Simulation summary

* Be$_2$As$_2$O$_7$ in Pm: r2SCAN+rVV10 theoretical smallest direct band-gap energy E$_g$,dir 1.84 eV
* LuNaS$_2$ in R$\bar{3}$m: DFT-r2SCAN modulus of rigidity 37 GPa, elastic modulus 89 GPa